Simulation summary

At the DFT (r2SCAN) level, Co<sub>5</sub>PtCu (space group I4mm) shows a N(E) within ~0.2 eV of E<sub>F</sub> of 0.683 states/eV per atom, an electron spin polarization in an energy window around E<sub>F</sub> of -57.43 % and a largest on-site spin moment of 2.064 μB.

At the DFT-LDA level, FePtPdNi (space group I-4m2) shows a N(E) within ~0.2 eV of E<sub>F</sub> of 1.007 states/eV per atom, a mean Fermi speed of 2.765 10⁵ m/s, an electron spin polarization in an energy window around E<sub>F</sub> of -45.09 % and a largest on-site spin moment of 3.015 μB.

According to DFT (r2SCAN), Ti<sub>2</sub>Ru<sub>7</sub> (space group Fmmm) (on the lattice of Ti2Al7) has a N(E) within ~0.2 eV of E<sub>F</sub> of 1.488 states/eV per atom.

At the optB88-vdW level, LaIrAs (space group I4<sub>1</sub>md) (-1.5% uniaxial strain along [100]) (remark: doubtful: the average over energy may be far from the value at the Fermi level itself, and can even change the other way) shows a N(E) within ~0.2 eV of E<sub>F</sub> of 0.566 states/eV per atom.